When Ag3K3P2 [R-3m, #166] is calculated with LDA, the volume is 24.3 Å³ per atom.

We ran r2SCAN on Cu3Pd [P6_3/mmc, #194] and found that its density is 9.963 g/cm³, its average nearest-neighbor distance is 2.559 Å, its lattice parameter along the a axis is 5.203 Å, its c-axis length is 4.223 Å and its minimum Pd–neighbor distance d_min is 2.602 Å.

We ran HSE06 on Au2CdSiS3Te [Cm] and found that its lattice parameter along the a axis is 8.438 Å, its b-axis lattice constant is 7.960 Å, its c-axis length is 7.146 Å, its density is 6.431 g/cm³, its average nearest-neighbor distance is 2.303 Å and its lattice parameter β (conventional cell) is 125.3 °.

When BaCu2S4Si [I-42m, #121] is calculated with r2SCAN (remark: without LO-TO splitting), the highest phonon wavenumber at q = 0 (without LO–TO splitting) is 513 cm-1.

When AuTa [Cmcm, #63] is calculated with EAM (force field), the volume is 18.5 Å³ per atom.

We ran mBEEF on H2HfS [R3m, #160] and found that its heat of formation is -0.87 eV/atom.

When SrAg2Zn2 [I4/mmm] is calculated with SevenNet-l3i5 (machine-learned potential) (remark: doubtful: it relaxed to a cell whose proportions differ from the given one's by over 8%), the lowest optical phonon frequency at Γ (imaginary shown as negative) is 61.44 cm-1.

When chalcopyrite MgP2Si (uniaxially strained by -2.25% along [001], zero transverse strain) is calculated with r2SCAN, the average nearest-neighbor distance is 2.308 Å, the minimum distance from P to its nearest neighbors is 2.235 Å and the maximum distance from P to its first-shell neighbors is 2.235 Å.

We ran r²SCAN+D3(BJ) on Hf2Se8SnTi [C2/m, #12] and found that its volume is 24.8 Å³ per atom.

When CdPb4S3Se2 [I4mm, #107] ((110) biaxial strain, ε = +1.5%) is calculated with r2SCAN, the volume is 27.4 Å³ per atom.

We ran vdW-DF3-opt1 on ε1-Cu3Ge and found that its volume is 12.3 Å³ per atom.

We ran PET-OMat-S (machine-learned potential) on Pb6SSe4Te [P3m1, #156] and found that its B0 is 43 GPa.

When IrNiRhZr [Pmmm, #47] is calculated with HSEsol, the DOS within ~0.2 eV of EF is 0.623 states/eV per atom and the average vF is 4.581 10⁵ m/s.

When SnSiC [P-3m1] (+3% uniaxial strain along [1-100]) is calculated with LDA, the DOS within ~0.2 eV of EF is 0.112 states/eV per atom.

When CaMgBiBr [R-3m] (on the lattice of CaMgBiI) is calculated with LDA, the computed band gap is 1.28 eV.

When BaILuO6 [P312, #149] ((0001) biaxial strain, ε = +2%) is calculated with PBEsol, the lowest optical phonon frequency at Γ (imaginary shown as negative) is 75.68 cm-1.